Computed values

When Cs2Mg(SCN)4·2H2O (C2/c) is calculated with r2SCAN+rVV10, the nearest-neighbour bond length d(O–H) is 0.97 Å, the nearest-neighbour bond length d(C–N) is 1.18 Å, the nearest-neighbour bond length d(C–S) is 1.62 Å, the nearest-neighbour bond length d(Mg–N) is 2.11 Å and the nearest-neighbour bond length d(Cs–O) is 3.31 Å.

We ran r²SCAN on Ga1 Nb1 Pt6 (P4/mmm) and found that its nearest-neighbour bond length d(Nb–Pt) is 2.77 Å, its minimum Pt–Pt interatomic distance is 2.77 Å and its nearest-neighbour bond length d(Pt–Ga) is 2.79 Å.